Computed values

wurtzite zinc monoxide in P6<sub>3</sub>mc, vacancy–S defect pair (VZn–SO), charge -1, spin 1/2, about Cs symmetry, nucleus: Zn with 4 O at 1.90 to 2.03 Å, 4.14 Å from the atom with the most spin, mean of 2 alike; r2SCAN on HSE06 geometries (remark: this charge is never the stable one; the isotropic part lacks core polarization); ⁶⁷Zn Fermi contact parameter a -4.78 MHz; ⁶⁷Zn anisotropic hyperfine constant b (A∥ = a + 2b) -0.58 MHz